- Bi4Te3Se3 [Cm], electrons: r²SCAN+SOC (remark: The undoped crystal's own electrons and holes change the coefficient by 10 μV/K or more up to 10¹⁸ per cm³ at 300 K, up to 10¹⁹ at 600 K and up to 10²⁰ at 900 K, and the second set's often at heavier doping and lower temperature too. Those values hang on the gap, and on giving electrons and holes the same relaxation time. r2SCAN usually makes a gap too narrow. HSE06 gives these bands a gap of 0.21 eV) (PF/τ)_max (900 K, abs(S) ≥ 100 μV/K) 14 ×10¹⁰ W/(m K² s)
- BiAsTe3 [P21/m]: HSE06+SOC S (undoped, third-best conducting axis, 300 K) -439 μV K⁻¹, S (undoped, third-best conducting axis, 600 K) -80 μV K⁻¹, S (undoped, third-best conducting axis, 900 K) -1 μV K⁻¹
- NH4VO2(SO4)·3H2O [P21], electrons: HSE06+SOC (remark: The electrons are so heavy that they may hop rather than move in bands, which the calculation assumes) thermopower at 300 K for a doping level of 1e+18 cm⁻³ -747 μV K⁻¹, thermopower at 300 K for a doping level of 1e+19 cm⁻³ -548 μV K⁻¹, thermopower at 300 K for a doping level of 1e+20 cm⁻³ -350 μV K⁻¹, thermopower at 300 K for a doping level of 1e+21 cm⁻³ -155 μV K⁻¹
- Mg2Ge3O8 [C2/m], conduction-band electrons: r²SCAN+SOC thermopower at 900 K for a doping level of 1e+18 cm⁻³ -502 μV K⁻¹, thermopower at 900 K for a doping level of 1e+19 cm⁻³ -307 μV K⁻¹, thermopower at 900 K for a doping level of 1e+20 cm⁻³ -131 μV K⁻¹